r2SCAN+rVV10 predicts that the band of the Si-O stretch of OH bonded to Si (mixed with the motion of the slab's own bonds; 3 modes per cell) at the reacting site after the step Ga-O-H* + HfCl4 → Ga-O-HfCl3* + HCl (earlier: GaMe3 binds at O-H and loses Me as CH4, then H2O replaces the grafted group's Me with OH, releasing CH4 (twice)) on α-cristobalite SiO2(101) with 4.9 single silanols per nm² (1.6 nm² cell) (remark: such values missed their lab check in r2SCAN+rVV10; the product may have lower forms) has an ω_harm (intensity-weighted mean) of 961 cm⁻¹ and an ω_harm (D in place of H) of 938 cm⁻¹.
RPBE gives Mo on W's site next to interstitial H in 2H-WS2 (space group P63/mmc) (2H polytype, at the measured lattice, charge +1, Cs symmetry, local vibrational mode: the 3rd highest of 5) a vibrational frequency in the harmonic approximation of 660 cm⁻¹.
r²SCAN gives the P–O complex (P_S–O_S) in 2H-molybdenum disulphide (space group No. 194) (2H polytype, at the measured lattice, charge -1, C3v symmetry, local vibrational mode: the 3rd highest of 3, mostly of atoms other than the defect's O and P, in a phonon gap) (remark: its lab check passed, but had no case like this) a vibrational frequency in the harmonic approximation of 248 cm⁻¹.
r2SCAN+rVV10 predicts that the band of the skeletal bend at C bonded to three C and Pt (mixed with the skeletal bend at Ir bonded to C and 9 Ir; skeletal bend at CH bonded to two C, Ir and Pt; the highest in wavenumber of 3 such; one mode per cell) at the reacting site after the step Pt(MeCp)Me3 → C9H15Pt* + H* (Pt(MeCp)Me3 dissociates at a C-H bond of the ring's methyl) on bare (111)-oriented Ir (in-plane cell area of 1.0 nm²) (remark: such values missed their lab check in r2SCAN+rVV10; the product may have lower forms) has a vibrational frequency in the harmonic approximation of 644 cm⁻¹ and an ω_harm (D in place of H) of 603 cm⁻¹.